DFT results

At the MACE-MPA-0 (machine-learned potential) level, SnCSi10 in Pm shows a cell volume per atom of 19.6 A^3/atom.